DFT results

When an O atom (bonded to 3 Al at 1.77 to 2.04 Å and 1 Zr at 2.76 Å; 2.4 Å from the defect's centre; 1.6 Å into the amorphous Al2O3 from the interface) at an O vacancy (charge +2; 0.3 Å into the amorphous Al2O3 from the interface) in a stack of amorphous ZrO2 on amorphous Al2O3 is calculated with HSE06 ΔSCF (remark: atoms' shifts narrowly missed their lab check; one small model of the interface; includes a wider rearrangement of the stack; atoms move off their sites; the defect has rebonded away from its first site; not converged with the cell's size), the change in the same atom's O 1s binding energy on introducing the defect is 0.34 eV.
When Zr_Ga in monoclinic gallia (octahedral Ga site, +1 charge state, free-carrier scattering neglected, directionally averaged) is calculated with PBEsol (partly with r²SCAN force constants) + T-matrix and Boltzmann transport (remark: the same calculation in r2SCAN missed its lab check on dopants that give free carriers; the defect's scattering is probably a little low), the kL (300 K, defect conc. 1e17 cm⁻³) is 17.0 W/m-K, the lattice thermal conductivity κL (300 K, 1e18 defects/cm³) is 16.9 W/m-K, the lattice thermal conductivity (LTC) with 1 × 10^19 defects/cm^3 at T = 300 K is 16.6 W/m-K, the 300 K lattice thermal conductivity at a defect density of 1E20 cm-3 is 14.5 W/m-K and the kL (300 K, defect conc. 1e21 cm⁻³) is 9.21 W/m-K.
When Si_i in cubic indium(III) phosphide (F-43m) (+2 charge state, excluding phonon scattering by free carriers) is calculated with HSE06 (partly with r²SCAN force constants) + T-matrix and Boltzmann transport (remark: the same calculation in r2SCAN missed its lab check on dopants that give free carriers; the defect's scattering is probably a little low), the kL (300 K, defect conc. 1e17 cm⁻³) is 71.4 W/m-K, the lattice thermal conductivity κL (300 K, 1e18 defects/cm³) is 69.1 W/m-K, the lattice thermal conductivity (LTC) with 1 × 10^19 defects/cm^3 at T = 300 K is 55.7 W/m-K, the 300 K lattice thermal conductivity at a defect density of 1E20 cm-3 is 29.1 W/m-K and the kL (300 K, defect conc. 1e21 cm⁻³) is 14.6 W/m-K.
We ran RPBE on tungsten at the coincidence-lattice interface of molybdenum (110) with the nitrogen-terminated (111) face of TiN (interfacial solute density of one atom per 0.98 nm², 14:13 surface cells in coincidence at 0.8°, TiN side strained by 0.2% and -2.7%) (remark: not checked against measurements; an idealized interface, with no sites tried inside the TiN) and found that its segregation energy at the preferred site with respect to the substitutional position in bulk Mo (negative = exothermic) is 0.01 eV.
We ran DLPNO-CCSD(T)/CBS//B3LYP-D4 plus ωB97M-V/SMD solvation on Si-H bond cleavage in Si(OSiH3)(SiH3)2-H (cluster model of Si native oxide) by aqueous OH⁻ (3 additional explicit water molecules, 1 M etchant, associative mechanism) (remark: this method missed its lab check; rough, as its top isn't a saddle) and found that its Gibbs free energy barrier at 25 °C (largest rise from the reactants or any preceding minimum) is 48.2 kJ/mol and its base-10 logarithm of the per-bond Eyring rate in s⁻¹ at 25 °C and an etchant concentration of 1 mol L⁻¹ is 4.3.
When Lu_i in LuAl3 (Pm-3m) is calculated with PBEsol (remark: the same calculation in r2SCAN missed its lab check on diffusion in compounds; its lowest form is Lu on Al's site plus Al interstitial; a lower path may exist), the activation barrier for hopping is 0.67 eV, the activation energy for diffusion (formation + migration), stoichiometric crystal at 300 °C is 4.32 eV and the activation energy for migration, measured from the lowest-lying metastable configuration on the path is 0.56 eV.
When Cr3Si-type triniobium aluminide (crystal structure from r2SCAN) is calculated with r²SCAN + spin-orbit coupling + Boltzmann transport with a constant mean free path (remark: the same calculation in r2SCAN missed its lab check; the lattice has imaginary phonons at 295 K in one or more functionals), the ordinary Hall coefficient for ωcτ ≪ 1 at 295 K (RH < 0 for electrons) is -1.61 ×10⁻¹⁰ m³/C.
When a Zn atom (bonded to 3 O; to 4 O without the defect; 1.98 Å from the defect) at an O vacancy (charge 0; the missing O was bonded to 2 In and 2 Zn; nearest metals In at 1.4 Å, Zn at 2.0 Å, Zn at 2.0 Å, Zn at 3.3 Å and Ga at 3.3 Å) in melt-quenched amorphous InGaZnO4 (quench rate 270 K/ps) is calculated with LAK on r²SCAN geometries (remark: such values missed their lab check; a learned potential made the glass; the structure isn't a minimum in HSE06; includes a lasting rearrangement of the glass; the sign means little, as η is near 1), the ⁶⁷Zn quadrupole coupling C_Q (eQV_zz/h) is 17.7 MHz.